crystal, symmetry, theory, calculated bandgap energy [eV]
KTl2AuO2, Pnnm, r2SCAN+rVV10, 0.6
CoHF3, P21/c, DFT-HSE06, 5.1
FrTl4Br5, Immm, DFT-HSE06, 3.3
C5H2Cl3N, P21/c, DFT-HSE06, 4.3